Compound & Space group & System & Method & Remark & Result \\
\hline
wurtzite aluminum nitride & No. 186 & H_i-Ti_Al associate, spin state with total moment 0 μB for defect charge 0 and 1 μB for defect charge -1 & HSE06 & - & ΔQ (0/-1) 0.87 amu^½ Å; maximum ionic displacement between the 0 and -1 charge states 0.09 Å \\
rutile (titanium dioxide) & - & Hg_Ti, μ_tot(q = 0) = 0 μB, μ_tot(q = -1) = 1 μB, q = 0 in a metastable atomic configuration & DD-r²SCAN & one charge is never the lowest (negative U); depends on the cell's size & ΔQ (0/-1) 1.51 amu^½ Å; maximum ionic displacement between the 0 and -1 charge states 0.13 Å \\
interstitial C near the interface of HfO2/SiO2 on Si(001) (model 2) & - & 0.1 Å into the amorphous SiO2 from interface 3, the second interface of SiO2 with HfO2, bonded to 2 O + 1 Si at charge +2, bonded to 1 Hf + 1 O + 1 Si at charge -1 & HSE06 & one site in one model; includes a wider rearrangement of the stack; not converged with the cell's size; this method missed its lab check; includes rebonding & ΔQ (+2/0) 23.2 amu^½ Å \\
bixbyite yttrium oxide & - & Zr_Y, on Y bonded to 6 O at 2.28 Å on average, magnetization 1 μB per cell at charge 0 and 0 μB per cell at charge -1, not the lowest-energy form at charge -1 & r2SCAN & - & ΔQ (0/-1) 2.56 amu^½ Å; maximum ionic displacement between the 0 and -1 charge states 0.12 Å \\
wurtzite GaN & P63mc & P on N's site next to interstitial Ga, net spin 0 μB at charge +3 and 1 μB at charge +2, in a metastable form at charge +3 & HISS & one charge is never the lowest (negative U) & ΔQ (+3/+2) 4.74 amu^½ Å; maximum ionic displacement between the +3 and +2 charge states 0.37 Å \\
beta-Ga2O3 & C2/m & Ca on Ga's site next to a vacancy of Ga, on the Ga site with 4 O neighbours at a mean 1.84 Å and the Ga site with 6 O neighbours at a mean 2.00 Å, net spin 2 μB at charge +2 and 1 μB at charge +1, in a metastable form at charge +2 and +1 & r2SCAN & one charge is never the lowest (negative U); the same atoms are lower as another defect; may be a broken-symmetry spin state; one charge would lose its carrier to a band & ΔQ (+2/+1) 0.94 amu^½ Å; maximum ionic displacement between the +2 and +1 charge states 0.07 Å \\
zinc-blende gallium arsenide & - & Mo_Ga, spin state with total moment 1 μB for defect charge 0 and 0 μB for defect charge -1 & HSE06 & the spin is unsure & ΔQ (0/-1) 1.05 amu^½ Å; maximum ionic displacement between the 0 and -1 charge states 0.04 Å \\
β-silicon nitride & No. 176 & H_i-Si_N associate, on N bonded to 3 Si at 1.73 Å on average, magnetization 0 μB per cell at charge +2 and 1 μB per cell at charge +1, not the lowest-energy form at charge +1 & HSE06 & one charge is never the lowest (negative U); the pair isn't bound at some charges & ΔQ (+2/+1) 2.07 amu^½ Å; maximum ionic displacement between the +2 and +1 charge states 0.30 Å \\
hexagonal La2O3 & P-3m1 & C on La's site, net spin 0 μB at charge -1 and 1 μB at charge -2, in a metastable form at charge -1 & DD-r²SCAN & it has rearranged away from the named sites; one charge is never the lowest (negative U); the same atoms are lower as another defect & ΔQ (-1/-2) 3.15 amu^½ Å; maximum ionic displacement between the -1 and -2 charge states 0.28 Å \\
calcium fluoride (CaF2) & No. 225 & La_Ca, μ_tot(q = 0) = 1 μB, μ_tot(q = -1) = 0 μB, q = -1 in a metastable atomic configuration & HISS & - & ΔQ (0/-1) 2.30 amu^½ Å; maximum ionic displacement between the 0 and -1 charge states 0.12 Å \\
c-silicon & - & Si_i-Au_Si associate, spin state with total moment 0 μB for defect charge +1 and 1 μB for defect charge 0 & DD-r²SCAN & it has rearranged away from the named sites; one charge is never the lowest (negative U) & ΔQ (+1/0) 16.39 amu^½ Å; maximum ionic displacement between the +1 and 0 charge states 1.14 Å \\
O interstitial near the amorphous ZrO2/amorphous Al2O3 interface & - & interface 1, 2.7 Å into a-Al2O3, bonds to 1 Al + 1 O (q = +2) and to 2 Al + 1 Zr (q = -2) & HSE06 & one site in one model; this method missed its lab check; includes rebonding & ΔQ (+2/0) 13.4 amu^½ Å \\